Calculated properties

formula & case & method & nearest-neighbor F-In distance (charge state -1) [angstrom] \\
\hline
hexagonal indium(III) nitride & F in an interstitial position & r2SCAN & 2.24 \\